GaInSc2O6 (P1, triclinic), P1 chemical order, 57% hetero-pairs / HSE06 hybrid DFT (remark: doubtful: it includes the strain energy of another functional's geometry) / energy relative to the Cm order with 29% unlike pairs: -11.33 meV/atom